Calculated properties

Formula & Space group & Case & Functional & Remark & Result \\
\hline
amorphous In-Ga oxide (In:Ga = 1:1) & - & O atom (bonded to 1 In and 2 Ga; 3.65 Å from the defect) at an O vacancy holding one H (charge -1; as H on metal; the missing O was bonded to 4 In; nearest metals In at 2.0 Å, In at 2.1 Å, In at 2.3 Å, In at 2.4 Å and In at 3.8 Å) & r²SCAN & not checked against measurements; a learned potential made the glass; it may ionize in a larger cell; metals trap two of the electrons, and in HSE06 such forms are almost never as stable as charge +1; without the cell's charged background, about 0.2 eV higher per unit of positive charge; with the core hole its sign may differ & ΔEB(O 1s, initial state) with respect to the pristine-film O average -0.29 eV; initial-state oxygen 1s core-electron binding energy minus that of the same atom without the defect -0.34 eV \\
porous OSG (SiCOH) network of composition Si27C18O45H54 with three Si atoms for every two methyl groups & - & reaction Si-CH3 + CH3OH → Si-OCH3 + CH4 of one molecule with one Si-CH3 bond, at one 1.85 Å bond picked for a low product, with the attacked Si bonded to 3 O and 1 C, and the leaving C to 3 H and 1 Si at angles of 111°, 111° and 112° to the bond, with the molecule beside it, before it reacts & r2SCAN+rVV10 & the glass is a bond-switching model & partial charge of the attacked silicon from Bader analysis 3.15 e; QTAIM charge of the leaving C atom -0.74 e; net Bader charge on the reacting molecule's O -1.17 e; atoms-in-molecules (AIM) net charge of the transferred hydrogen 0.61 e \\
ordered PbZr0.5Ti0.5O3 & R3m, #160 & Pt_Zr center & r²SCAN & this charge state isn't settled & Bader charge of the Pt atom in charge state +5 1.91 e \\
LaAlO3 in non-crystalline form & - & reaction La-O + H2 → La-H + H-O of one molecule with one La-O bond, at one 2.4 Å bond picked for a low transition state, with the attacked La bonded to 7 O, and the leaving O to 1 Al and 2 La at angles of 102° and 125° to the bond & r2SCAN+rVV10 & this method missed its lab check on reaction energies; a learned potential made the glass; other bonds change too; the search is unsure in glasses with a metal & ΔE_rxn (vs. free molecule + empty glass, negative = favourable) 0.02 eV \\
Si(001)-2×1 surface without adsorbates & - & band of the antisymmetric Ge-H stretch of GeH2 bonded to Ge (mixed with the antisymmetric Ge-H stretch of GeH2 bonded to two Ge; one mode per cell) at the reacting site after the step Ge2H6(g) → Ge2H5* + H* (at the two atoms of one dimer (bare Ge and bare Ge)), 2.4 nm² cell & rev-vdW-DF2 & the product may have lower forms & average length of the stretching bonds 1.545 Å \\
otherwise clean Ge(001)-2×1 with in-plane strain ε∥ = −3.0% & - & reaction SiH2* → SiH* + H* (decomposition of an adsorbed fragment; the group's H moves to a surface Ge atom that is bonded to its site) bridging neighbouring atoms of two dimers in one row (Ge and Ge), 2.41 nm² cell & HSE06-D3(BJ)//r2SCAN+rVV10 & not checked against measurements; a state with two lone dangling bonds may have a lower, spin-polarized form & reaction energy 0.53 eV \\
ZrF4 bulk & C2/c & etch reaction ZrF4(s) + 2 N2H4(g) → ZrF4(N2H4)2(g) & ωB97M-V//r2SCAN+rVV10 & only r2SCAN+rVV10 has a lab check's verdict & total reaction energy per atom removed 0.43 eV \\
NH3* → NH2* + H* on Ru(10-15) at a TMM precoverage of 2.2 nm⁻² & - & 1.35 nm² cell, tmm: trimethylenemethane & optB88-vdW//rev-vdW-DF2 & the same calculation in rev-vdW-DF2 missed its lab check on clean surfaces' barriers; the layer has a lower arrangement that the search missed; counts from the reactant's rearranged layer; the top may be too high, as its layer is in a higher form than the reactant's; the search may have missed a lower arrangement of the layer & ΔEa,app (covered − clean), with gas-phase reference states 0.28 eV \\
a-Ga-Zn-O (cation ratio Ga:Zn = 1:2) & - & O atom (bonded to 4 Zn; 2.80 Å from the defect) at an O vacancy (charge 0; the missing O was bonded to 1 Ga and 3 Zn; nearest metals Zn at 1.4 Å, Zn at 1.8 Å, Zn at 1.8 Å, Ga at 3.2 Å and Zn at 3.2 Å) & LAK on r2SCAN geometries & such values missed their lab check; a learned potential made the glass; includes a lasting rearrangement of the glass & nuclear quadrupole coupling constant C_Q of ¹⁷O 1.43 MHz \\
gaseous Co(CO)2(NO)(thf)⁻ & - & doublet, in loosely held pieces, anion of: dicarbonyl(nitrosyl)(tetrahydrofuran)cobalt & ωB97X-D3(BJ) & - & stockholder (Hirshfeld) charge on Co -0.11 e; Hirshfeld spin density on Co -0.77 \\
baddeleyite-type hafnium dioxide & - & Sc_Hf-Ta_Hf associate, charge -1, spin 1/2, about C1 symmetry, nucleus: Sc with 7 O at 2.06 to 2.34 Å, part of the defect, 3.25 Å from the atom with the most spin & HSE & transition-metal guests' couplings missed their lab check & ⁴⁵Sc HFC principal component Aii (smallest by absolute value) 4.03 MHz; intermediate-magnitude principal value of the ⁴⁵Sc hyperfine tensor 4.68 MHz; scandium-45 principal hyperfine parameter of greatest magnitude 6.13 MHz; core-polarization contribution to the ⁴⁵Sc isotropic hyperfine coupling constant -0.22 MHz \\
gaseous MoCp2Br & - & name: bromobis(cyclopentadienyl)molybdenum & binary-encounter-Bethe (BEB) theory on G0W0 levels//ωB97X-D3(BJ) & not checked against measurements & total ionization cross section at an incident electron energy of 8 eV 0.678 Å²; total ionization cross section at an incident electron energy of 10 eV 2.14 Å²; total ionization cross section at an incident electron energy of 12 eV 4.99 Å²; total ionization cross section at an incident electron energy of 15 eV 9.54 Å²; total ionization cross section at an incident electron energy of 20 eV 17.1 Å²; total ionization cross section at an incident electron energy of 30 eV 27.4 Å² \\
amorphous In-Ga-Zn-O (In:Ga:Zn = 2:1:3) & - & Zn atom (bonded to 4 O; 3.07 Å from the defect) at an O vacancy holding one H (charge -1; as H on metal; the missing O was bonded to 2 In, 1 Ga and 1 Zn; nearest metals In at 2.0 Å, In at 2.2 Å, Zn at 2.5 Å, Ga at 3.0 Å and Zn at 3.1 Å) & LAK on r2SCAN geometries & such values missed their lab check; a learned potential made the glass; metals trap two of the electrons, and in HSE06 such forms are almost never as stable as charge +1 & C_Q (e²qQ/h) of ⁶⁷Zn -16.9 MHz \\
C & Fd-3m & N on C's site next to Si on C's site, charge 0, Cs symmetry & r²SCAN & - & interatomic distance d_N–C from the defect N, averaged over 2 adjacent C atoms 1.437 Å; total magnetic moment (spin contribution) 1 μB \\
alpha-Al2O3 & R-3c & Hf on Al's site next to a vacancy of Al, charge +1, spin 3/2, about C1 symmetry, nucleus: O with 3 Al at 1.89 to 1.95 Å, 3.23 Å from the atom with the most spin & HSE & the ground state is unsure & isotropic ¹⁷O HFCC -17.0 MHz; axial component of the ¹⁷O hyperfine tensor, (A∥ − A_iso)/2 -40.9 MHz; eQV_zz/h at the ¹⁷O nucleus -13.2 MHz; nuclear quadrupole coupling asymmetry η 0.24; net spin within the atom's Voronoi cell 0.799 electrons; s contribution to the site's PAW-sphere spin magnetisation 0.012 electrons \\
amorphous SiO2 with 4.1 OH per nm² & - & band of the Si-O stretch of O bonded to Ru and Si (the higher in wavenumber of 2 such; one mode per cell) at the reacting site after the step O-H* + O-Ru(C5H5)* → (O)2Ru* + CpH (earlier: RuCp2 binds at O-H and loses Cp as CpH), 1.5 nm² cell & rev-vdW-DF2 & such values missed their lab check in r2SCAN+rVV10; one small patch, and a learned potential made the glass; the product may have lower forms & harmonic normal-mode frequency 999 cm-1 \\
CoCp(CO)2 adsorbed on Si-terminated CoSi2(111) precovered with 2.7 N(CH3)2 per nm² & - & 1.49 nm² cell & rev-vdW-DF2 & - & total net Bader charge summed over the adsorbate atoms -0.43 e; ΔΦ_ads -0.14 eV; ω_max of the adsorbate (harmonic) 3155 cm-1 \\
Si vacancy with added 2 H near the interface of Si2N2O on Si(001) & - & 3.5 Å into the Si from interface 1 & r²SCAN & one site in one model; not checked against measurements & passivation energy gain relative to 2 free H atoms (positive = bound), for charge -2 both with and without the added atoms 6.40 eV \\
V_O + S near the Al2O3/GaN(0001) interface & - & 0.8 Å into the amorphous Al2O3 from interface 1, the Ga face, (0001), of GaN against Al2O3 & HSE & one site in one model; a metastable level; includes a wider rearrangement of the stack; this method missed its lab check & trap energy ET − EV for the +2/+1 transition, with respect to the GaN valence band 1.33 eV \\
rutile SnO2 & P42/mnm & Ti on Sn's site, net spin 1 μB at charge +1 and 0 μB at charge 0 & HSE & such energies were too low in their lab check & vertical emission energy for radiative electron capture at charge state +1 1.31 eV; vertical hole photoionization energy of the defect in charge state +1 1.55 eV \\
IGZO & P2/m, #10 & Li_Zn-N_O associate, with its cations ordered, on the O site with 2 Ga + 2 Zn neighbours at a mean 2.03 Å, net spin 2 μB at charge +2 and 1 μB at charge +1, in a metastable form at charge +2 & HSE06 + one-dimensional multiphonon theory & one charge is never the lowest (negative U); such values missed their lab check badly, and real capture can be far faster & hole capture cross section by direct multiphonon emission at 300 K for the defect in charge state +1 4.3e-19 cm²; hole capture cross section by direct multiphonon emission at 150 K for the defect in charge state +1 2.3e-20 cm²; hole capture cross section by direct multiphonon emission at 450 K for the defect in charge state +1 1.7e-18 cm²; Cp (300 K, direct multiphonon capture, defect charge q = +1 before capture) 3.5e-12 cm³/s; Ea of the hole-capture cross-section σp(T) around 300 K (initial charge state q = +1) 0.10 eV \\
ordered Hf0.5Zr0.5O2 & Pc, #7 & Ta_Hf-Y_Zr associate, polar orthorhombic phase, Hf and Zr in alternate (001) planes, charge -1, spin 1/2, about C1 symmetry, nucleus: O with 1 Hf at 2.09 Å, 2 Zr at 2.17 to 2.21 Å and 1 Ta at 2.27 Å, 2.27 Å from the atom with the most spin & HSE & - & isotropic ¹⁷O HFCC 0.11 MHz; axial component of the ¹⁷O hyperfine tensor, (A∥ − A_iso)/2 -3.57 MHz; eQV_zz/h at the ¹⁷O nucleus -0.77 MHz; nuclear quadrupole coupling asymmetry η 0.84; net spin within the atom's Voronoi cell 0.036 electrons; Np↑ − Np↓ in the atom's PAW sphere 0.008 electrons \\
Ga7AlAs8 & F-43m & Mn on Al's site, an ordered alloy, in the growth that favours it most, with chemical potentials relative to the elements of -1.03 eV for Mn and -1.25 eV for Al & r2SCAN with HSE06 band edges & not checked against measurements & defect formation energy at the valence band maximum (q = 0) 1.07 eV; defect formation energy at the valence band maximum (q = -1) 1.35 eV; formation energy with the Fermi level at midgap 0.61 eV \\
GaN (wurtzite), Zn content 4.17% and Ge content 4.17% of cation sites & - & stress-free, one quasi-random Ga44Zn2Ge2N48 cell, lowest unconstrained path found for polarization reversal in 48 formula units & r²SCAN & not checked against measurements & ferroelectric switching barrier 115.2 meV per formula unit \\
inward diffusion of H at the ferromagnetic Co(0001) surface & - & the most weakly bound atom of an adsorbed layer of 10.5 H atoms/nm² (5 per cell), with the others left on the surface, from its most stable site up to 2.15 Å deep to that 2.15 to 4.3 Å deep, no tunneling & BEEF-vdW + harmonic transition-state theory on rescaled rev-vdW-DF2 geometries and vibrations & not checked against measurements & log10 of the rate coefficient in 1/s at 200 °C 6.5; log10 of the rate coefficient in 1/s at 300 °C 7.6; log10 of the rate coefficient in 1/s at 400 °C 8.5 \\
interstitial H near the interface of Al2O3 on In-terminated InP(001) & - & 0.3 Å into the InP from interface 2, the lower cation-terminated (001) face of InP against Al2O3, bonded to 1 O at charge +1, bonded to 1 O at charge -1 & HSE & one site in one model; the H stays a proton, with its electrons on the stack's own atoms; this method missed its lab check & isotropic 115In hyperfine parameter at the most spin-polarized atom in charge state 0 6487.8 MHz \\
bilayer of WSSe (S-W-Se from the bottom) on WSSe (Se-W-S from the bottom) midway between AbA BcB and AbA CaC stacking & - & at -4% biaxial strain, sites lettered from the bottom, anions in capitals & optB86b-vdW & not checked against measurements; sensitive to the choice of valence shells & ΔE_tot w.r.t. AbA BcB stacking 13.58 meV per unit cell; interlayer separation measured between the facing planes of atoms 3.194 Å \\
thermal ALD of Ti5Si3 on Si/Ti-terminated Ti5Si3(0001) from Ti(CH3)2Cp2, then SiH3Cl & - & doses: 10 Pa for 2 s then 100 Pa for 10 s, with 5 s purges & a mean-field microkinetic model on optB88-vdW//rev-vdW-DF2 (worse than guessing on published processes) & this model missed its lab check; the model has no sink for the precursor's carbon, so any that stays limits growth; no growth of Ti5Si3, with solid TiC favoured; that may be false, as this functional puts deposition too far uphill & net growth per cycle (GPC) of Si at 100 °C 0.0050 atoms/nm²; net growth per cycle (GPC) of Ti at 100 °C 0.00 atoms/nm² \\
amorphous In-Ga-Zn-O (In:Ga:Zn = 3:2:1) & - & O atom (bonded to 3 In and 1 Ga; 2.49 Å from the defect) at an O vacancy holding one H (charge -1; as H on metal; the missing O was bonded to 2 In, 1 Ga and 1 Zn; nearest metals Ga at 1.6 Å, In at 2.1 Å, In at 2.2 Å, Zn at 2.9 Å and Zn at 3.0 Å) & r²SCAN & not checked against measurements; a learned potential made the glass; it may ionize in a larger cell; metals trap two of the electrons, and in HSE06 such forms are almost never as stable as charge +1; without the cell's charged background, about 0.2 eV higher per unit of positive charge; with the core hole its sign may differ & ΔEB(O 1s, initial state) with respect to the pristine-film O average 0.28 eV; initial-state oxygen 1s core-electron binding energy minus that of the same atom without the defect -0.03 eV \\
the aqueous cleavage of the Si-H bond of SiH3-H by HF2⁻ with NH4⁺ & - & 3 further explicit waters, etchant at 1 mol/L, its parts already together, associative path & ωB97M-V/C-PCM//B3LYP-D4 & this method missed its lab check & activation free energy at 25 °C (largest rise from the reactants or any earlier minimum) 76.2 kJ mol⁻¹; log10 of the per-bond transition state theory rate in s⁻¹ at 25 °C with 1 M preformed etchant complex -0.6 \\
Pd monomer on Ir(100) & - & - & RPBE & the same calculation in r2SCAN+rVV10 missed its lab check on metal adatoms & E_ads (vs. isolated atom, negative = bound) -3.572 eV \\
bare NiAl(110) & - & surface Al atom (bonded to 6 Ni and 2 Al, and to Cl of the adsorbate; 0.1 Å above the adsorbate-free surface's top heavy atom; one of 4 alike) beside intact adsorbed NbCl5, coverage 1.08 per nm² & RPBE ΔSCF on r2SCAN+rVV10 geometries & its lab check passed, but had no case like this; its calibration, in a metal, may not carry over & Al 2p3/2 BE (vs. EF, one-point calibration to experiment) 72.86 eV \\